DFT results

We ran r2SCAN+D3(BJ)-ATM on InGa5P6 [Cm] (+3% biaxial strain in the (001) plane) and found that its lowest optical phonon at the zone centre (negative if imaginary) is 64.90 cm⁻¹.
When wurtzite InN [P63mc] (+0.75% biaxial strain in the (0001) plane) is calculated with PET-OMAD-S (machine-learned potential), the lowest optical phonon at the zone centre (negative if imaginary) is 78.66 cm⁻¹.
When Sr3P2As4I4 [P3m1, No. 156] is calculated with PET-OMAD-S (machine-learned potential) (remark: doubtful: it relaxed to a cell whose proportions differ from the given one's by over 8%), the lowest optical phonon at the zone centre (negative if imaginary) is -74.76 cm⁻¹.
When SnGeO4 [F-43m, No. 216] (on the lattice of TiGeO4) is calculated with PBE, the lowest optical phonon at the zone centre (negative if imaginary) is -211.9 cm⁻¹ and the mean electronic relative permittivity is 2.359.
We ran PET-MAD-S 1.6+D3(BJ) (machine-learned potential) on HfSnO4 (hafnium tin oxide) [Cmmm, No. 65] (+1.2% uniaxial strain along [001]) and found that its lowest optical phonon at the zone centre (negative if imaginary) is 120.7 cm⁻¹.
When the Ti-Ag-Cu compound TiAgCu2 [Fm-3m, No. 225] is calculated with PET-OMat-S (machine-learned potential), the lowest optical phonon at the zone centre (negative if imaginary) is 144.6 cm⁻¹.
When ZrSiC2 [P6_3mc, No. 186] is calculated with MACE-MPA-0 (machine-learned potential), the lowest optical phonon at the zone centre (negative if imaginary) is 58.99 cm⁻¹.
We ran PBEsol on GaAl3As4 (gallium aluminum arsenide) [Amm2, No. 38] (+2.4% biaxial strain in the (100) plane) and found that its lowest optical phonon at the zone centre (negative if imaginary) is 65.51 cm⁻¹.
We ran MACE-MPA-0+D3(BJ) (machine-learned potential) on LiBiZr2O6 (lithium bismuth zirconium oxide) [Pmm2, No. 25] and found that its lowest optical phonon at the zone centre (negative if imaginary) is -107.3 cm⁻¹.
We ran WC on the Nb-Mn-Co-Al compound NbMnCoAl [F-43m, No. 216] and found that its lowest optical phonon at the zone centre (negative if imaginary) is 213.8 cm⁻¹.
When Au2Bi [Fd-3m] is calculated with PBE, the lowest optical phonon at the zone centre (negative if imaginary) is 15.70 cm⁻¹.
When the Ru-Co-Pd compound Ru2CoPd [P4/mmm, No. 123] is calculated with PET-OMat-S (machine-learned potential), the lowest optical phonon at the zone centre (negative if imaginary) is 118.1 cm⁻¹.